DFT results

Calculations on La2Co3RuGe4 (space group P-4m2) with SCAN yield an average DOS within approximately ±0.2 eV of the Fermi level of 0.566 states/eV per atom, a spin polarisation of the electronic states near the Fermi level of 13.55 % and a largest atomic spin magnetic moment of 0.929 Bohr magnetons.
Calculations on CaNi2Sb2 (space group I4/mmm) with r2SCAN-L yield an average DOS within approximately ±0.2 eV of the Fermi level of 0.491 states/eV per atom.
With vdW-DF2, we obtain for orthorhombic HfPSe (space group Immm) an average DOS within approximately ±0.2 eV of the Fermi level of 0.161 states/eV per atom.
With BEEF-vdW, we obtain for rhombohedral HfSb (space group R3m) an average DOS within approximately ±0.2 eV of the Fermi level of 0.340 states/eV per atom and an average Fermi velocity of 2.914 10⁵ m/s.
Calculations on cubic Au (space group Fm-3m) ((111)-plane biaxial strain: -0.75%) with MVS yield an average DOS within approximately ±0.2 eV of the Fermi level of 0.257 states/eV per atom and an average Fermi velocity of 14.84 10⁵ m/s.
Calculations on orthorhombic AuCu5Sn2 (space group Amm2) with LDA+SOC yield an average DOS within approximately ±0.2 eV of the Fermi level of 0.264 states/eV per atom.
With OFR2, we obtain for orthorhombic As2BIn2N (space group Imm2) an average DOS within approximately ±0.2 eV of the Fermi level of 0.159 states/eV per atom.
With WC, we obtain for tetragonal RhV7 (space group I4/mmm) an average DOS within approximately ±0.2 eV of the Fermi level of 0.886 states/eV per atom.